DFT results

SrCdBiH (space group P4/nmm) / r²SCAN+D4 (remark: doubtful) / refractive index at 589 nm: 4.689